DFT results

crystal, symmetry, system, functional, remark, result
CoTeO4, Pnc2, -, r2SCAN+U+rVV10, -, average volume per atom 11.0 Å3/atom
Cu4NiTiSe4, I-4, -, r2SCAN+rVV10, -, crystal density 6.39 g/cm³; E_hull (compound itself excluded from the hull) 156 meV per atom; cohesive energy (E_coh) 4.09 eV per atom
NaMnH3, C2/m, -, r2SCAN, -, magnetic moment per atom 0.00 Bohr magnetons per atom
NiMnAl2O6, R3, -, r2SCAN+U, -, rigidity modulus 135.9 GPa; modulus of elasticity 342 GPa
K2LiCoH6, Fm-3m, -, HSE06, -, calculated Eg 4.12 eV
CsLaCdTe3, Cmcm, -, HSEsol, -, calculated Eg 2.34 eV
Cs2TiP2, Ibam, -, PBE, -, crystal density 3.46 g/cm³; E_hull (compound itself excluded from the hull) -16 meV per atom; cohesive energy (E_coh) 3.41 eV per atom
TbBO3, R-3c, temperature: 1200, "PET-OMat corrected by r2SCAN, by heating in classical dynamics", -, lowest temperature at which the thermally averaged structure changes symmetry on heating in MD with a DFT-corrected force field 600 K
HfSiS, P4/nmm, no spin, r2SCAN, -, incompressibility 140 GPa
Ra2TiTcO6, Amm2, -, r2SCAN, -, maximum on-site magnetic moment 1.54 Bohr magnetons; magnetic polarization J 0.00 T; energy of the lowest non-ferromagnetic order relative to the ferromagnetic state -310 meV per magnetic atom
SmBiPo, P4/nmm, -, PBEsol, -, ΔE(f → empty bands) in the Hubbard-I limit 5.9 eV
MnTeBr6, R3, anion: Br, r2SCAN+U+rVV10, -, hydrolysis energy (forming HBr) 0.47 eV per H₂O
FeSc2O4(OH), Cc, -, r2SCAN, -, magnetic moment per atom 0.00 Bohr magnetons per atom
HoAl3, P6_3/mmc, -, PBE, 4f moments left out, magnetic moment per atom 0.00 Bohr magnetons per atom
Pb2Bi2O4S, P2/m, -, rev-vdW-DF2, -, crystal density 7.81 g/cm³
LiNi2Si, Fm-3m, -, "PBEsol+DMFT at 600 K with a fixed double counting, paramagnetic", -, "calculated paramagnetic-phase band gap from dynamical mean-field theory 0.0 eV; DMFT mass enhancement 1/Z 1.3; linear specific-heat coefficient γ (DMFT, per f.u.) 6.0 mJ/(mol K²); largest DMFT instantaneous on-site magnetic moment (z component) 0.95 Bohr magnetons; largest dynamically screened local magnetic moment along a single axis in the paramagnetic phase (DMFT) 0.1 Bohr magnetons"